Simulation summary

SnC$_{2}$N$_{2}$O$_{2}$ (P$\bar{1}$) by rVV10 -> bulk elastic modulus 21 GPa
RhV$_{6}$Si (Pm$\bar{3}$) by PET-OMat-S (machine-learned potential) -> bulk elastic modulus 197 GPa
L12 PdNi$_{3}$ by rVV10 -> bulk elastic modulus 182 GPa
AlAsO$_{4}$ (Cmmm) by PET-MAD-S 1.6+D3(BJ) (machine-learned potential) -> bulk elastic modulus 234 GPa [observed: AlAsO4 (trigonal, P3121): bulk modulus = 36 GPa]
ZnNiBa$_{2}$As$_{2}$ (P$\bar{6}$m2) by DFT (PBEsol) -> bulk elastic modulus 55 GPa
AgLuSr$_{2}$F$_{8}$ (I4/mmm) by DFT (PBEsol) -> bulk elastic modulus 80 GPa
TaZr$_{4}$ScSi$_{4}$ (P4/m) by PET-OMat-S (machine-learned potential) -> bulk elastic modulus 133 GPa
W$_{4}$TiSc (F$\bar{4}$3m) by SevenNet-0 (machine-learned potential) -> bulk elastic modulus 202 GPa
CaCu2SiSe2Te2 (C2) by PET-MAD-S 1.6 (machine-learned potential) -> bulk elastic modulus 31 GPa
LaSc$_{4}$ (I4/m) by PET-MAD-S 1.6 (machine-learned potential) -> bulk elastic modulus 41 GPa
InSr$_{2}$NaI$_{5}$Br (P1) by MACE-MPA-0 (machine-learned potential) -> bulk elastic modulus 15 GPa
AlMg$_{2}$LiSe$_{4}$ (I$\bar{4}$) by DFT (PBEsol) -> bulk elastic modulus 44 GPa
Cu$_{4}$IrHf (F$\bar{4}$3m) by PET-OMat-S (machine-learned potential) -> bulk elastic modulus 179 GPa
Sc2ZrTiCu8 (I4/mmm) by DFT (PBEsol) -> bulk elastic modulus 131 GPa
Sn$_{2}$Ir$_{2}$Cd (P$\bar{3}$m1) by MACE-MPA-0 (machine-learned potential) -> bulk elastic modulus 114 GPa
Sn2Si4GeC (Cmm2) by DFT (PBEsol) -> bulk elastic modulus 84 GPa
Al$_{3}$Ga$_{3}$InP$_{7}$ (R3m) by DFT (PBEsol) -> bulk elastic modulus 82 GPa
ZnCuY$_{2}$ (P4/mmm) by hybrid DFT (HSE06) -> bulk elastic modulus 64 GPa
BiMoAs (C2/m) by DFT (PBEsol) -> bulk elastic modulus 61 GPa
AlPd$_{2}$Sr (Pmmn) by DFT (PBEsol) -> bulk elastic modulus 60 GPa
Ga$_{6}$HfY (P4/mmm) by DFT (PBEsol) -> bulk elastic modulus 90 GPa
MoV (P4/mmm), 3 + 3 superlattice by DFT (PBEsol) -> bulk elastic modulus 238 GPa
AlNiRuTi (F$\bar{4}$3m) by optPBE-vdW -> bulk elastic modulus 182 GPa
TaMo2N (C2/m) by hybrid DFT (HSE06) -> bulk elastic modulus 307 GPa
CuLiH (P4/mmm) by PET-OMat-S (machine-learned potential) (remark: doubtful: it relaxed to a cell whose proportions differ from the given one's by over 8%) -> bulk elastic modulus 68 GPa
Au$_{2}$SrP (I$\bar{4}$m2) by DFT (PBEsol) -> bulk elastic modulus 83 GPa
HgZn3S3Te (P3m1) by PET-OMAD-S+D3(BJ) (machine-learned potential) -> bulk elastic modulus 67 GPa
AlB3P4 (R3m) by DFT (PBEsol) -> bulk elastic modulus 125 GPa
ordered CdCuS$_{1.75}$Se$_{0.25}$ (P3m1) by PET-OMAD-S (machine-learned potential) -> bulk elastic modulus 68 GPa
LiZrPtIn (F-43m) by PET-OMat-S (machine-learned potential) -> bulk elastic modulus 120 GPa
Ti3SnC (Pm-3m) by SG4 -> bulk elastic modulus 162 GPa
ZrSn2O6 (P-31m) by vdW-DF3-opt1 -> bulk elastic modulus 191 GPa